First-principles data

TaMo4 (space group Fmmm), (010) surface, 6.7 Å film
functional: LDA
surface energy per unit area: 3.21 J m⁻²

trigonal GaBNSb (11-20) (space group P3m1), 8.6 Å thick film
functional: PBEsol
work function φ: 4.34 eV